DFT results

Formula, Space group, System, Functional, Remark, Result
reaction Bi(SH)₃(g) + e⁻ → Bi(SH)₂⁺(g) + SH⁻(g) + e⁻, -, -, ωB97M-V//ωB97X-D3(BJ), not checked against measurements, thermodynamic threshold (T = 0 K) 7.36 eV
InAs, -, "Cuᵢ, charge +1", r²SCAN, the host's gap nearly or wholly closes in this functional, on-site force constant of Cu along the softest direction 0.9 eV/Å²; on-site IFC of Cu (intermediate axis) 3.5 eV/Å²; on-site force constant of Cu along the stiffest direction 3.5 eV/Å²
entrance-channel complex of the gas-phase GaF₃ + H → GaF₂ + HF abstraction, -, doublet, PBE0-D3(BJ)//ωB97X-D3(BJ), not checked against measurements, enthalpy relative to the separated reactants at 298 K -11.4 kJ mol⁻¹
ZnGaInO₄, P2/m, "N_O-Al_Ga associate, with its cations ordered, in its lowest form at each charge", HSE06, the pair may not be bound; the supercell may bias an open shell's anisotropy; its two charges lie on unlike sites or axes; not checked against measurements, "CTL (+2/0) referenced to the valence band edge, cell volume changed hydrostatically by -1.5% 1.048 eV; CTL (+2/0) referenced to the valence band edge, cell volume changed hydrostatically by +1.5% 1.235 eV; CTL (+2/0) referenced to the valence band edge, -2% in-plane biaxial strain on (001) 1.283 eV; CTL (+2/0) referenced to the valence band edge, +2% in-plane biaxial strain on (001) 1.048 eV; defect level E(+2/0) − E_v, uniaxially stressed along [100] to -1% strain 1.128 eV; defect level E(+2/0) − E_v, uniaxially stressed along [100] to +1% strain 1.155 eV"